{"compound": "Cu2Al2S3O", "space_group": "Pm", "method": "LDA+U", "remark": "doubtful", "hole mass (harmonic mean over directions) [m_e]": 0.655}
{"compound": "monoclinic Cu2 Ga2 S3 Se1", "space_group": "Cm, monoclinic", "method": "r2SCAN meta-GGA", "hole mass (harmonic mean over directions) [m_e]": 0.578}
{"compound": "CsTaOBr4", "space_group": "C2", "method": "TASK", "remark": "doubtful", "hole mass (harmonic mean over directions) [m_e]": 1.802}
{"compound": "CsAu2RhCl6", "space_group": "R-3", "method": "DFT (PBEsol)", "remark": "doubtful", "hole mass (harmonic mean over directions) [m_e]": 2.516}
{"compound": "triclinic As4 Mg1 O8", "space_group": "P-1, triclinic", "method": "PBEsol+D3(BJ)", "remark": "doubtful", "hole mass (harmonic mean over directions) [m_e]": 1.538}
{"compound": "tetragonal Be1 Ge1 N2", "space_group": "I-42d, tetragonal", "method": "TPSS", "hole mass (harmonic mean over directions) [m_e]": 0.515}
{"compound": "trigonal Rb2LiRhBr6 (rubidium lithium rhodium bromide)", "space_group": "P-3m1, trigonal", "method": "r2SCAN meta-GGA", "remark": "doubtful", "hole mass (harmonic mean over directions) [m_e]": 2.580}
{"compound": "tetragonal Tl2CdZnF6 (thallium cadmium zinc fluoride)", "space_group": "P4/mmm, tetragonal", "method": "r2SCAN+SOC", "remark": "doubtful", "hole mass (harmonic mean over directions) [m_e]": 0.916}
{"compound": "trigonal As2 B2 Ga1 Sb1", "space_group": "P3m1, trigonal", "method": "DFT-LDA", "hole mass (harmonic mean over directions) [m_e]": 0.186}
{"compound": "tetragonal RbNa2CuS2 (rubidium sodium copper sulfide)", "space_group": "I4/mmm, tetragonal", "method": "DFT (PBEsol)", "remark": "doubtful", "hole mass (harmonic mean over directions) [m_e]": 1.540}
{"compound": "Sn2TeS6", "space_group": "P-31m", "method": "SCAN", "hole mass (harmonic mean over directions) [m_e]": 1.546}
{"compound": "triclinic Au2 Ba1 O3 Se1 Si1", "space_group": "P1, triclinic", "method": "r2SCAN+D3(BJ)-ATM", "hole mass (harmonic mean over directions) [m_e]": 0.651}
{"compound": "orthorhombic Ca5 S1 Se4", "space_group": "Immm, orthorhombic", "method": "r2SCAN meta-GGA", "hole mass (harmonic mean over directions) [m_e]": 0.452, "shear modulus (Hill average) [GPa]": 37.23, "Young's modulus (Hill average) [GPa]": 90.68, "Poisson's ratio (Hill average)": 0.218, "longitudinal speed of sound in a polycrystal [km/s]": 5.390}
{"compound": "monoclinic In2 Sb1 Sc1 Te6", "space_group": "Pm, monoclinic", "method": "DFT-LDA", "hole mass (harmonic mean over directions) [m_e]": 0.218}
{"compound": "trigonal Al2 As1 Sb1", "space_group": "P3m1, trigonal", "method": "PBEsol+D3", "hole mass (harmonic mean over directions) [m_e]": 0.225}
{"compound": "monoclinic C3 N6 Y2", "space_group": "C2/m, monoclinic", "method": "HISS", "remark": "doubtful", "hole mass (harmonic mean over directions) [m_e]": 1.589}